| Crystal | System | Method | Remark | Vertical level above valence band of Si0.5Ge0.5 (charge -1 to 0) [eV] | Relaxation energy after the vertical transition (charge -1 to 0) [eV] | Mass-weighted displacement ΔQ between the charge states (0/-1) [amu^½ Å] |
|---|---|---|---|---|---|---|
| a Ge vacancy near the interface of SiO2 on Si0.5Ge0.5(001) strained to Si | 2.1 Å into the Si0.5Ge0.5 from interface 1, at a site bonded to 2 Ge + 2 Si | HSE06 hybrid DFT | one site in one model; the defect moves or rebonds away from this site; includes a wider rearrangement of the stack; the carrier is trapped on other atoms nearby; its rebonding leaves an atom further out short of a bond; this method missed its lab check; includes rebonding | -0.09 | 0.40 | 11.0 |